Computed values

[ωB97M(2)//PBE0-D3(BJ)] the gas-phase reaction Cr(thd)3 → Cr(thd)2 + thd, thd: 2,2,6,6-tetramethyl-3,5-heptanedionato (remark: not checked against measurements): ΔH_diss(298 K) of the bond = 365.9 kJ mol⁻¹
[B2GP-PLYP-D3(BJ)//ωB97X-D3(BJ)] gas-phase dissociation BH2(iPr) → BH(iPr) + H (remark: not checked against measurements): D_0 = 4.36 eV
[r²SCAN+rVV10] bare Ru(0001) slab, reaction Hf(OiPr)4 → Hf(OiPr)3* + OiPr* (Hf(OiPr)4 = tetraisopropoxohafnium), A = 1.57 nm² per cell (remark: not checked against measurements): reaction energy from the separated reactants to the adsorbed products, with the surface annealed = -3.37 eV
[rev-vdW-DF2//r²SCAN+rVV10] bare Mo(110) slab, (diisopropylamino)silane adsorbed on a full inhibitor layer of butanethiol (bound by BuSH → C4H9S* + ½ H2; 5.9 per nm²), A = 1.54 nm² per cell (remark: not checked against measurements): molecular ΔE_ads (negative for binding) = -0.38 eV
[harmonic transition-state theory on r²SCAN+rVV10//rev-vdW-DF2] the reaction CHCHCCCHC* → CHCHC* + CCHC* on Ir(211) (remark: the same calculation in rev-vdW-DF2 missed its lab check on barriers): base-10 logarithm of the forward reaction rate constant in s⁻¹ at 200 °C = -1.4, base-10 logarithm of the forward reaction rate constant in s⁻¹ at 300 °C = 1.2, base-10 logarithm of the forward reaction rate constant in s⁻¹ at 400 °C = 2.9, log10 of the site-normalized backward rate constant in s⁻¹ at unit coverages, 300 °C = -4.3
[HSE06 on r²SCAN geometries] amorphous mixed oxide of indium, gallium and zinc in the atomic proportions 4:2:3, O atom (bonded to 2 In and 2 Zn; 2.72 Å from the defect) at interstitial H (charge +1; as a hydroxyl; nearest metals Zn at 2.3 Å, Zn at 2.4 Å, Zn at 2.4 Å, In at 2.5 Å and Ga at 3.0 Å) (remark: such values missed their lab check; a learned potential made the glass; the sign means little, as η is near 1): C_Q (e²qQ/h) of ¹⁷O = 1.69 MHz
[rev-vdW-DF2//r²SCAN+rVV10] fluorinated anatase TiO₂(101), with 10.3 F per nm², reaction Ti(hfac)4* → Ti vacancy + Ti(hfac)4(g) at a top Ti atom (originally bonded to 4 O and 2 F), surface area of 1.16 nm² per cell (remark: not checked against measurements; crowded by its periodic images): energy change on desorption of the etch product = 1.35 eV
[DFT-r2SCAN] amorphous mixed oxide of indium, gallium and zinc in the atomic proportions 2:1:2, Ga atom (bonded to 5 O at 1.84 to 2.12 Å), pristine, quenched model 1 (remark: such values missed their lab check; a learned potential made the glass): ⁷¹Ga C_Q = 18.2 MHz, quadrupole asymmetry parameter η = 0.79
[r²SCAN+rVV10] amorphous Al2O3 with 7.2 OH per nm², inhibitor layer of (dimethylamino)dimethyl(octyl)silane (bound by SiMe2(nOct)(NMe2) + H* → SiC10H23* + C2H7N), 1.11 nm² cell (remark: this method missed its lab check on layers' densities and losses; one patch of a glass that a learned potential made; the slab has a lower form): stepwise reaction energy per added molecule for a coverage increase from 0 to 0.9 molecules/nm² = -1.64 eV, stepwise reaction energy per added molecule for a coverage increase from 0.9 to 1.8 molecules/nm² = -1.23 eV, stepwise reaction energy per added molecule for a coverage increase from 1.8 to 2.7 molecules/nm² = -1.24 eV, stepwise reaction energy per added molecule for a coverage increase from 2.7 to 3.6 molecules/nm² = -0.66 eV
[PBE0-D3(BJ)//ωB97X-D3(BJ)] gas-phase dissociative ionization e⁻ + InF3(PMe3) → InF3⁺ + PMe3 + 2 e⁻ (remark: not checked against measurements): reaction threshold energy from thermochemistry at 0 K = 14.47 eV
[PBEsol (partly with r²SCAN force constants) + T-matrix and Boltzmann transport] zinc-blende gallium arsenide [F4̄3m], P replacing As, neutral point defects, number density 1·10²⁰ cm⁻³ (remark: the same calculation in r2SCAN missed its lab check): mean phonon-defect scattering rate τ⁻¹ at a frequency of 0.5 THz = 0.0059 ns⁻¹, mean phonon-defect scattering rate τ⁻¹ at a frequency of 1 THz = 0.11 ns⁻¹, mean phonon-defect scattering rate τ⁻¹ at a frequency of 1.5 THz = 0.90 ns⁻¹, mean phonon-defect scattering rate τ⁻¹ at a frequency of 2 THz = 6.1 ns⁻¹, mean phonon-defect scattering rate τ⁻¹ at a frequency of 3 THz = 28 ns⁻¹, mean phonon-defect scattering rate τ⁻¹ at a frequency of 4 THz = 4.4 ns⁻¹
[transition-state theory on r²SCAN+rVV10] amorphous HfO₂ surface bearing 6.7 OH groups per nm², reaction OH* + iPrOH → OiPr* + H2O (iPrOH = isopropanol), at a gas pressure of 10 Pa, in a 1.19 nm² simulation cell (remark: not checked against measurements; one patch of a glass that a learned potential made): activation energy from the local Arrhenius slope for gaseous product desorption at 250 °C = 0.89 eV, log10 of the pre-exponential of the product desorption step in s⁻¹ at 250 °C = 16.1, lg(k_des/s⁻¹) for gaseous product desorption, T = 250 °C = 7.5